NbYO4 in P2/c, +2% biaxial strain in the (010) plane / DFT (PBEsol) (remark: without LO-TO splitting) / highest-frequency Γ mode without LO–TO splitting: 777 cm-1 [observed: unstrained NbYO4 (M fergusonite (monoclinic), C2/c): highest zone-centre phonon = 832 cm⁻¹ (Raman-active modes only, Raman spectroscopy)]
NbZrSr2O6 in P4/mmm / DFT (PBEsol) / lowest zone-center optical phonon frequency (negative if imaginary): -33.81 cm-1
C in Fd-3m, -3% uniaxial strain along [001], other dimensions held / MACE-MPA-0 (machine-learned potential) / strain energy: 12.79 meV/atom / uniaxial stress (tension positive): -24.88 GPa
AuSbS2 in R-3m / PET-OMAD-S (machine-learned potential) / bulk elastic modulus: 90 GPa
HfCs4GeCl12 in R-3m / DFT (PBEsol) (remark: doubtful) / directional harmonic mean hole mass ⟨1/mh*⟩⁻¹: 2.388 m_e
ordered Sn0.5Si1.5GeC in Pmm2, +2.4% biaxial strain in the (001) plane, other dimensions held / MACE-MPA-0 (machine-learned potential) (remark: doubtful: it relaxed to a cell whose proportions differ from the given one's by over 8%) / strain energy: 11.94 meV/atom / mean biaxial stress (tension positive): 4.464 GPa
Al2ScIn3N6 in P31m / DFT (PBE) / ΔEf: -0.60 eV/atom
RuGe2 in Cmce, +2% biaxial strain in the (001) plane / DFT-LDA / calculated band gap: 0.00 eV